Computed values

Task: estimate the PBEsol result for interstitial C at the (112)[1-10] symmetric tilt grain boundary in C11b WSi2 (one solute atom per 0.82 nm²) (remark: not checked against measurements).
Answer: Rice-Wang change in work of separation per solute atom, solute left in its as-cleaved position (negative if embrittling) -0.73 eV

Task: estimate the r2SCAN result for interstitial O in amorphous Ga2O3 (charge -2, as an oxide ion, with O bonded to Ga at 1.93 Å, Ga at 2.00 Å, Ga at 2.07 Å, Ga at 2.34 Å) (remark: a learned potential made the glass).
Answer: maximum harmonic wavenumber ν̃_max of the defect atoms, host held fixed 542 cm⁻¹ and Bader charge on that O atom -1.35 e